Computed values

K<sub>2</sub>NaCdCl<sub>5</sub> in Cmc2<sub>1</sub>, no. 36
functional: DFT-HSE06
calculated direct band gap: 5.09 eV
calculated E<sub>g</sub>^SOC: 5.08 eV

defect chalcopyrite cadmium thiogallate in I-4, no. 82
functional: DFT-HSE06
calculated direct band gap: 3.30 eV
calculated E<sub>g</sub>^SOC: 3.27 eV
experiment: smallest direct gap = 3.25 eV (thiogallate, 300 K, forbidden transition, optical), band gap = 3.44 eV (defect chalcopyrite, 298 K)

C<sub>4</sub>H<sub>8</sub>Cl<sub>3</sub>NO in Cc, no. 9
functional: DFT-HSE06
calculated direct band gap: 5.38 eV
calculated E<sub>g</sub>^SOC: 5.25 eV

Na10SrSn12 in I-43m
functional: DFT-HSE06
calculated direct band gap: 1.04 eV
calculated E<sub>g</sub>^SOC: 1.00 eV
calculated direct band gap with SOC: 1.03 eV

antiperovskite Li<sub>3</sub>HSe
functional: DFT-HSE06
calculated direct band gap: 4.99 eV
calculated E<sub>g</sub>^SOC: 4.42 eV

sodium hexafluoroplumbate in P-31m, no. 162
functional: DFT-HSE06
calculated direct band gap: 5.68 eV
calculated E<sub>g</sub>^SOC: 5.66 eV
calculated direct band gap with SOC: 5.71 eV

Cs2Rb2ZnP2 in R-3m
functional: DFT-HSE06
calculated direct band gap: 1.71 eV
calculated E<sub>g</sub>^SOC: 1.46 eV

Na<sub>2</sub>MgZn<sub>2</sub>Se<sub>4</sub> in C2/m, no. 12
functional: DFT-HSE06
calculated direct band gap: 2.55 eV
calculated E<sub>g</sub>^SOC: 2.42 eV

Ba<sub>2</sub>Zr<sub>2</sub>Si<sub>3</sub>O<sub>12</sub> in P2<sub>1</sub>3, no. 198
functional: DFT-HSE06
calculated direct band gap: 6.15 eV
calculated E<sub>g</sub>^SOC: 6.14 eV

KCaPrCl<sub>6</sub> in P-31c, no. 163
functional: r2SCAN+rVV10
remark: 4f levels left out
calculated direct band gap: 5.54 eV

Ra<sub>2</sub>NpO<sub>2</sub>(PO<sub>4</sub>)<sub>2</sub> in C2/m, no. 12
functional: DFT-HSE06
calculated direct band gap: 3.68 eV

Li<sub>3</sub>PaGe<sub>2</sub>Se<sub>6</sub> in C2/m, no. 12
functional: DFT-HSE06
calculated direct band gap: 1.87 eV
calculated E<sub>g</sub>^SOC: 1.63 eV
calculated direct band gap with SOC: 1.72 eV

C<sub>8</sub>H<sub>2</sub>Cl<sub>2</sub>N<sub>2</sub>O<sub>2</sub> in Pnma, no. 62
functional: DFT-HSE06
calculated direct band gap: 2.84 eV
calculated E<sub>g</sub>^SOC: 2.84 eV

CsHgCdF6 in C2/m
functional: DFT-HSE06
calculated direct band gap: 1.92 eV
calculated E<sub>g</sub>^SOC: 1.89 eV

RbCaNdCl<sub>6</sub> in P-31c, no. 163
functional: DFT-HSE06
remark: 4f levels left out
calculated direct band gap: 6.63 eV

Ca<sub>2</sub>MgCl<sub>6</sub> in C2/m, no. 12
functional: r2SCAN+rVV10
calculated direct band gap: 5.80 eV

Tl<sub>2</sub>NiAs<sub>2</sub>O<sub>6</sub> in P-1, no. 2
functional: DFT-HSE06
calculated direct band gap: 3.30 eV
calculated E<sub>g</sub>^SOC: 3.28 eV

Er<sub>5</sub>Ru<sub>2</sub>O<sub>12</sub> in C2/m, no. 12
functional: DFT-HSE06
remark: 4f levels left out
calculated direct band gap: 2.32 eV

C<sub>14</sub>H<sub>14</sub>O<sub>3</sub> in P2<sub>1</sub>, no. 4
functional: DFT-HSE06
calculated direct band gap: 3.90 eV
calculated E<sub>g</sub>^SOC: 3.81 eV

SrFePu<sub>2</sub>N<sub>4</sub> in Cmcm, no. 63
functional: DFT-HSE06
calculated direct band gap: 0.44 eV

Cs<sub>2</sub>LiIrCl<sub>6</sub> in P-3m1, no. 164
functional: DFT-HSE06
calculated direct band gap: 3.59 eV
calculated E<sub>g</sub>^SOC: 3.46 eV
calculated direct band gap with SOC: 3.46 eV

CsPbCrF<sub>6</sub> in Imma, no. 74
functional: DFT-HSE06
calculated direct band gap: 5.00 eV
calculated E<sub>g</sub>^SOC: 4.79 eV

Ba<sub>2</sub>Cu(PO<sub>4</sub>)<sub>2</sub> in C2/m, no. 12
functional: DFT-HSE06
calculated direct band gap: 4.21 eV

Rb<sub>2</sub>BaPb<sub>2</sub>S<sub>4</sub> in C2/m, no. 12
functional: r2SCAN+rVV10
calculated direct band gap: 1.55 eV
calculated E<sub>g</sub>^SOC: 1.38 eV

CdZrCl6 in P-31m
functional: DFT-HSE06
calculated direct band gap: 4.56 eV
calculated E<sub>g</sub>^SOC: 4.55 eV

SrRuTaO<sub>6</sub> in P312, no. 149
functional: DFT-HSE06
calculated direct band gap: 2.91 eV

Li<sub>4</sub>FeW<sub>3</sub>O<sub>12</sub> in P2, no. 3
functional: DFT-HSE06
calculated direct band gap: 2.18 eV
calculated E<sub>g</sub>^SOC: 2.06 eV

Y<sub>6</sub>MoO<sub>12</sub> in R-3, no. 148
functional: GW (G0W0@r2SCAN)
calculated direct band gap: 4.36 eV
spectral weight of the quasiparticle peak at the VBM: 0.77
quasiparticle residue at the bottom of the conduction band: 0.76
calculated E<sub>g</sub>^SOC: 4.29 eV
calculated direct band gap with SOC: 4.34 eV

TaNbCo<sub>2</sub>Sn<sub>2</sub> in Pm, no. 6
functional: DFT-r2SCAN
calculated direct band gap: 1.24 eV
calculated E<sub>g</sub>^SOC: 1.15 eV

Cs<sub>2</sub>SnO<sub>2</sub> in P2<sub>1</sub>2<sub>1</sub>2<sub>1</sub>, no. 19
functional: DFT-HSE06
calculated direct band gap: 2.88 eV
calculated E<sub>g</sub>^SOC: 2.83 eV
calculated direct band gap with SOC: 2.86 eV

ScAlCr<sub>2</sub>O<sub>6</sub> in R3, no. 146
functional: DFT-HSE06
calculated direct band gap: 4.44 eV

Ba<sub>2</sub>YO<sub>3</sub>Br in P4/nmm, no. 129
functional: DFT-HSE06
calculated direct band gap: 4.96 eV
calculated E<sub>g</sub>^SOC: 4.92 eV